formula, space group, system, theory, remark, result
Mg₇CdS₅Se₃, #156, -, r2SCAN meta-GGA, -, energy of formation -1.47 eV per atom
r-BN, -, "+4.5% shear, axes [11̄00] and [112̄0]", r2SCAN+rVV10, -, mean electron mass 0.48 electron masses
CdSe2, Fm-3m, -, DFT-LDA, -, density of states within about 0.2 eV of the Fermi level 0.740 states/eV per atom; mean Fermi velocity 7.118 10⁵ m/s
Zn₂IrY₃, #123, -, MACE-MPA-0 (machine-learned potential), without LO-TO splitting, top optical phonon 165 cm⁻¹
Ni2AgIn4, R-3m, -, AM05, -, density of states within about 0.2 eV of the Fermi level 0.471 states/eV per atom
B4PAsSb2, Amm2, -, r2SCAN meta-GGA, -, mean electron mass 0.32 electron masses
Sn₂NbTa₃Se₁₂, #1, -, HSE12s, -, volume 26.6 Å³ per atom
Sn₄Co₃, #166, -, SevenNet-l3i5 (machine-learned potential), -, shear modulus (Hill average) 19.87 GPa; Young's modulus (Hill average) 55.88 GPa; elastic constant C11 136.9 GPa; elastic constant C12 97.44 GPa; elastic constant C13 80.76 GPa; elastic constant C33 112.8 GPa